InGaZnO4 (amorphous, low density, 5.53 g/cm³), O atom (bonded to 2 Ga and 1 Zn; 3.51 Å from the defect) at interstitial H (charge -1; as H on metal; nearest metals In at 1.9 Å, In at 2.0 Å, Zn at 2.2 Å, Ga at 3.2 Å and Zn at 3.3 Å) / r2SCAN (remark: such values missed their lab check; a learned potential made the glass; usually not the lowest form at this charge) / quadrupole coupling C_Q of ¹⁷O 5.36 MHz / field-gradient asymmetry η 0.69